First-principles data

formula & symmetry & system & functional & volume [Å³ per atom] \\
\hline
Pd3As & I-4 & +1% biaxial strain in the (001) plane & DFT (PBEsol) & 15.0 \\
orthorhombic KSrNiO$_3$ & Cmce, orthorhombic & - & PBE+U & 16.2 \\
tetragonal Fe$_{13}$Co$_3$ & P4/mmm, tetragonal & -3% (001) biaxial strain & DFT (PBE) & 11.3 \\
tetragonal hafnium titanate (HfTiO$_4$) & I$\bar{4}$m2, tetragonal & - & RPBE & 13.3 \\